First-principles data

formula	space group	system	functional	remark	result	observed
Ba2Sr2TiCoO8	Amm2	-	DFT-HSE06	-	largest local spin magnetic moment μ_spin 1.023 μ_B	-
Rb₂RuCl₄Br₂(100)	I4/mmm	3.6 Å thin film	DFT-r2SCAN	-	largest local spin magnetic moment μ_spin 1.480 μ_B	-
YMn₃Al₄O₁₂	Im-3	Zn_Mn defect, on 1 of 6 sublattice sites	LDA+U	not the ground state	largest local spin magnetic moment μ_spin 3.885 μ_B	-
Mn₂HfSnO₆	R3	-	rev-vdW-DF2+U	-	largest local spin magnetic moment μ_spin 4.625 μ_B	-
TaMo₂ReSe₈	Pmm2	-	HISS	-	largest local spin magnetic moment μ_spin 0.654 μ_B	-
BaFeTeO₆	P312	-	r2SCAN+rVV10	doubtful: the run may have ended in a false, metastable or unconverged electronic or spin state	largest local spin magnetic moment μ_spin 3.419 μ_B	-
Ba3NiO4	R-3c	W substituting for Ni, 1 in 4	DFT-PBEsol	-	largest local spin magnetic moment μ_spin 1.093 μ_B	-
MnO	R-3m	with -3.6% equibiaxial strain applied parallel to (0001)	DFT (LDA)	-	largest local spin magnetic moment μ_spin 4.531 μ_B	unstrained MnO (NaCl type, rhombohedrally distorted, R-3m): ordered moment 4.7 μB (for Mn)
MgZn2NiO4	Cmmm	-	vdW-DF-cx+U+SOC	-	largest local spin magnetic moment μ_spin 1.779 μ_B; highest atom-resolved orbital moment mL in absolute value 0.184 μ_B	-
AgCN₄H₄	P-1	Hᵢ× defect, 40-atom supercell	TASK	doubtful: differences from other cells or methods may come from unequal k-meshes, smearings or other settings	largest local spin magnetic moment μ_spin 0.337 μ_B	-
Rb₂MnCl₆	Fm-3m	-	DFT-PBEsol	-	largest local spin magnetic moment μ_spin 2.789 μ_B	-
Sc₂V₃O₈	C2/m	-	DFT-HSE06	-	largest local spin magnetic moment μ_spin 1.799 μ_B	-